detailed balance with unit sticking on rev-vdW-DF2 predicts that Al(CH3CH(CH2)CH3)2(iPr-amd) adsorbed on Al/Ni-terminated NiAl(110) (iPr-amd: N,N'-diisopropylacetamidinate) (remark: this method missed its lab check on binding energies) has a base-10 logarithm of the desorption rate constant in s⁻¹ at 200 °C of 7.7, a base-10 logarithm of the desorption rate constant in s⁻¹ at 300 °C of 9.6 and a base-10 logarithm of the desorption rate constant in s⁻¹ at 400 °C of 11.0.
detailed balance with unit sticking on RPBE//rev-vdW-DF2 predicts that the cyclo[CH2CH2CH2CHCH] surface species on ruthenium (10-11) (remark: the same calculation in rev-vdW-DF2 missed its lab check on binding energies) has a base-10 logarithm of the desorption rate constant in s⁻¹ at 200 °C of 12.3, a base-10 logarithm of the desorption rate constant in s⁻¹ at 300 °C of 13.3 and a base-10 logarithm of the desorption rate constant in s⁻¹ at 400 °C of 13.9.
detailed balance with unit sticking on rev-vdW-DF2 gives cyclo[C(CH3)CH2CH2CHCHCH] adsorbed on Mo(110) (remark: this method missed its lab check on binding energies) a base-10 logarithm of the desorption rate constant in s⁻¹ at 200 °C of -9.5, a base-10 logarithm of the desorption rate constant in s⁻¹ at 300 °C of -4.5 and a base-10 logarithm of the desorption rate constant in s⁻¹ at 400 °C of -1.1.
detailed balance with unit sticking on rev-vdW-DF2 predicts that CH3OH surface species on a Mo5Si3(110) slab with silicon termination (remark: this method missed its lab check on binding energies) has a base-10 logarithm of the desorption rate constant in s⁻¹ at 200 °C of 10.7, a base-10 logarithm of the desorption rate constant in s⁻¹ at 300 °C of 11.7 and a base-10 logarithm of the desorption rate constant in s⁻¹ at 400 °C of 12.3.
detailed balance with unit sticking on r2SCAN+rVV10//rev-vdW-DF2 predicts that Al(CH3)Cl2 adsorbed on the Rh (111) facet (remark: the same calculation in rev-vdW-DF2 missed its lab check on binding energies; the slab's lower magnetic state isn't used) has a base-10 logarithm of the desorption rate constant in s⁻¹ at 200 °C of -8.2, a base-10 logarithm of the desorption rate constant in s⁻¹ at 300 °C of -3.9 and a base-10 logarithm of the desorption rate constant in s⁻¹ at 400 °C of -0.8.
detailed balance with unit sticking on r2SCAN+rVV10//rev-vdW-DF2 gives Al(C2H5)2Cl on the mixed aluminum/scandium-terminated Al3Sc (111) surface (remark: the same calculation in rev-vdW-DF2 missed its lab check on binding energies) a base-10 logarithm of the desorption rate constant in s⁻¹ at 200 °C of -0.4, a base-10 logarithm of the desorption rate constant in s⁻¹ at 300 °C of 2.7 and a base-10 logarithm of the desorption rate constant in s⁻¹ at 400 °C of 4.9.
detailed balance with unit sticking on r2SCAN+rVV10//rev-vdW-DF2 gives CO2 adsorbed on the W (110) facet (remark: the same calculation in rev-vdW-DF2 missed its lab check on binding energies) a base-10 logarithm of the desorption rate constant in s⁻¹ at 200 °C of -3.5, a base-10 logarithm of the desorption rate constant in s⁻¹ at 300 °C of 0.0 and a base-10 logarithm of the desorption rate constant in s⁻¹ at 400 °C of 2.4.
detailed balance with unit sticking on optB88-vdW//rev-vdW-DF2 predicts that CH3CH2CH2CH3 adsorbed on Si/Ti-terminated C54-TiSi2(131) (axes a < b < c) (remark: the same calculation in rev-vdW-DF2 missed its lab check on binding energies) has a base-10 logarithm of the desorption rate constant in s⁻¹ at 200 °C of 8.6, a base-10 logarithm of the desorption rate constant in s⁻¹ at 300 °C of 9.9 and a base-10 logarithm of the desorption rate constant in s⁻¹ at 400 °C of 10.9.
detailed balance with unit sticking on optB88-vdW//rev-vdW-DF2 predicts that AlH2Cp adsorbed on Al/Rh-terminated RhAl(110) (remark: the same calculation in rev-vdW-DF2 missed its lab check on binding energies; some starts fell apart, so it may be short-lived) has a base-10 logarithm of the desorption rate constant in s⁻¹ at 200 °C of -12.8, a base-10 logarithm of the desorption rate constant in s⁻¹ at 300 °C of -7.3 and a base-10 logarithm of the desorption rate constant in s⁻¹ at 400 °C of -3.4.
detailed balance with unit sticking on r2SCAN+rVV10//rev-vdW-DF2 predicts that Al(CH3)2I surface species on an Al3Ta(110) slab with aluminum termination (remark: the same calculation in rev-vdW-DF2 missed its lab check on binding energies; some starts fell apart, so it may be short-lived) has a base-10 logarithm of the desorption rate constant in s⁻¹ at 200 °C of -0.1, a base-10 logarithm of the desorption rate constant in s⁻¹ at 300 °C of 3.0 and a base-10 logarithm of the desorption rate constant in s⁻¹ at 400 °C of 5.2.
detailed balance with unit sticking on optB88-vdW//rev-vdW-DF2 gives BCl3 adsorbed on the Co (0001) facet (remark: the same calculation in rev-vdW-DF2 missed its lab check on binding energies) a base-10 logarithm of the desorption rate constant in s⁻¹ at 200 °C of 3.6, a base-10 logarithm of the desorption rate constant in s⁻¹ at 300 °C of 5.7 and a base-10 logarithm of the desorption rate constant in s⁻¹ at 400 °C of 7.1.
detailed balance with unit sticking on RPBE//rev-vdW-DF2 gives TiF4 adsorbed on Al-terminated γ-TiAl(110) (remark: the same calculation in rev-vdW-DF2 missed its lab check on binding energies) a base-10 logarithm of the desorption rate constant in s⁻¹ at 200 °C of 2.5, a base-10 logarithm of the desorption rate constant in s⁻¹ at 300 °C of 5.1 and a base-10 logarithm of the desorption rate constant in s⁻¹ at 400 °C of 6.9.
detailed balance with unit sticking on optB88-vdW//rev-vdW-DF2 gives SiF3N(CH3)2 surface species on a CoSi2(111) slab with silicon termination (remark: the same calculation in rev-vdW-DF2 missed its lab check on binding energies) a base-10 logarithm of the desorption rate constant in s⁻¹ at 200 °C of 11.4, a base-10 logarithm of the desorption rate constant in s⁻¹ at 300 °C of 12.3 and a base-10 logarithm of the desorption rate constant in s⁻¹ at 400 °C of 13.0.
detailed balance with unit sticking on r2SCAN+rVV10//rev-vdW-DF2 predicts that NbF5 surface species on a NbSi2(10-12) slab with silicon termination (remark: the same calculation in rev-vdW-DF2 missed its lab check on binding energies) has a base-10 logarithm of the desorption rate constant in s⁻¹ at 200 °C of 7.4, a base-10 logarithm of the desorption rate constant in s⁻¹ at 300 °C of 9.1 and a base-10 logarithm of the desorption rate constant in s⁻¹ at 400 °C of 10.3.
detailed balance with unit sticking on optB88-vdW//rev-vdW-DF2 predicts that CH2NH on the mixed aluminum/cobalt-terminated CoAl (110) surface (remark: the same calculation in rev-vdW-DF2 missed its lab check on binding energies) has a base-10 logarithm of the desorption rate constant in s⁻¹ at 200 °C of -1.6, a base-10 logarithm of the desorption rate constant in s⁻¹ at 300 °C of 1.8 and a base-10 logarithm of the desorption rate constant in s⁻¹ at 400 °C of 4.2.
detailed balance with unit sticking on r2SCAN+rVV10//rev-vdW-DF2 predicts that Al(CH3)2Cl surface species on an Al3Ti(110) slab with aluminum termination (remark: the same calculation in rev-vdW-DF2 missed its lab check on binding energies; an adsorbate has partly split; some starts fell apart, so it may be short-lived) has a base-10 logarithm of the desorption rate constant in s⁻¹ at 200 °C of 6.1, a base-10 logarithm of the desorption rate constant in s⁻¹ at 300 °C of 8.0 and a base-10 logarithm of the desorption rate constant in s⁻¹ at 400 °C of 9.3.
detailed balance with unit sticking on r2SCAN+rVV10//rev-vdW-DF2 predicts that Al(EtCp) adsorbed on Al/Ir-terminated IrAl(110) (remark: the same calculation in rev-vdW-DF2 missed its lab check on binding energies) has a base-10 logarithm of the desorption rate constant in s⁻¹ at 200 °C of -25.3, a base-10 logarithm of the desorption rate constant in s⁻¹ at 300 °C of -17.8 and a base-10 logarithm of the desorption rate constant in s⁻¹ at 400 °C of -12.5.
detailed balance with unit sticking on r2SCAN+rVV10//rev-vdW-DF2 gives Al(hfac)I2 adsorbed on Al-terminated θ-CuAl2(001) (hfac: hexafluoroacetylacetonate) (remark: the same calculation in rev-vdW-DF2 missed its lab check on binding energies; an adsorbate has partly split; some starts fell apart, so it may be short-lived) a base-10 logarithm of the desorption rate constant in s⁻¹ at 200 °C of -13.6, a base-10 logarithm of the desorption rate constant in s⁻¹ at 300 °C of -7.9 and a base-10 logarithm of the desorption rate constant in s⁻¹ at 400 °C of -3.9.
detailed balance with unit sticking on r2SCAN+rVV10//rev-vdW-DF2 predicts that atomic Br adsorbed on Si-terminated hexagonal MoSi2(10-11) (remark: the same calculation in rev-vdW-DF2 missed its lab check on binding energies; the surface itself rearranges) has a base-10 logarithm of the desorption rate constant in s⁻¹ at 200 °C of -20.2, a base-10 logarithm of the desorption rate constant in s⁻¹ at 300 °C of -14.2 and a base-10 logarithm of the desorption rate constant in s⁻¹ at 400 °C of -10.0.
detailed balance with unit sticking on optB88-vdW//rev-vdW-DF2 predicts that HCN on the mixed nickel/silicon-terminated NiSi (111) surface (remark: the same calculation in rev-vdW-DF2 missed its lab check on binding energies) has a base-10 logarithm of the desorption rate constant in s⁻¹ at 200 °C of -3.9, a base-10 logarithm of the desorption rate constant in s⁻¹ at 300 °C of -0.1 and a base-10 logarithm of the desorption rate constant in s⁻¹ at 400 °C of 2.5.
detailed balance with unit sticking on RPBE//rev-vdW-DF2 gives CH2C(OH)CHCO adsorbed on the Pt (111) facet (remark: the same calculation in rev-vdW-DF2 missed its lab check on binding energies) a base-10 logarithm of the desorption rate constant in s⁻¹ at 200 °C of 4.9, a base-10 logarithm of the desorption rate constant in s⁻¹ at 300 °C of 7.5 and a base-10 logarithm of the desorption rate constant in s⁻¹ at 400 °C of 9.2.
detailed balance with unit sticking on rev-vdW-DF2 gives CH3C(CH3)C(CH3)CH3 adsorbed on Ru/Si-terminated CsCl-type RuSi(110) (remark: this method missed its lab check on binding energies) a base-10 logarithm of the desorption rate constant in s⁻¹ at 200 °C of 11.4, a base-10 logarithm of the desorption rate constant in s⁻¹ at 300 °C of 12.7 and a base-10 logarithm of the desorption rate constant in s⁻¹ at 400 °C of 13.5.
detailed balance with unit sticking on rev-vdW-DF2 predicts that MoOBr3 surface species on a Mo3Si(110) slab with silicon termination (remark: this method missed its lab check on binding energies; some starts fell apart, so it may be short-lived) has a base-10 logarithm of the desorption rate constant in s⁻¹ at 200 °C of -17.9, a base-10 logarithm of the desorption rate constant in s⁻¹ at 300 °C of -11.4 and a base-10 logarithm of the desorption rate constant in s⁻¹ at 400 °C of -6.8.
detailed balance with unit sticking on r2SCAN+rVV10//rev-vdW-DF2 gives CH2NH adsorption on Ni-terminated δ-Ni2Si(100), axes ordered b < a < c (remark: the same calculation in rev-vdW-DF2 missed its lab check on binding energies) a base-10 logarithm of the desorption rate constant in s⁻¹ at 200 °C of -0.7, a base-10 logarithm of the desorption rate constant in s⁻¹ at 300 °C of 2.4 and a base-10 logarithm of the desorption rate constant in s⁻¹ at 400 °C of 4.6.
detailed balance with unit sticking on optB88-vdW//rev-vdW-DF2 predicts that H2O adsorbed on the Ni (111) facet (remark: the same calculation in rev-vdW-DF2 missed its lab check on binding energies) has a base-10 logarithm of the desorption rate constant in s⁻¹ at 200 °C of 10.4, a base-10 logarithm of the desorption rate constant in s⁻¹ at 300 °C of 11.0 and a base-10 logarithm of the desorption rate constant in s⁻¹ at 400 °C of 11.5.
detailed balance with unit sticking on RPBE//rev-vdW-DF2 predicts that IrCl(CO)3 adsorbed on the Ir (111) facet (remark: the same calculation in rev-vdW-DF2 missed its lab check on binding energies) has a base-10 logarithm of the desorption rate constant in s⁻¹ at 200 °C of 2.3, a base-10 logarithm of the desorption rate constant in s⁻¹ at 300 °C of 5.0 and a base-10 logarithm of the desorption rate constant in s⁻¹ at 400 °C of 6.9.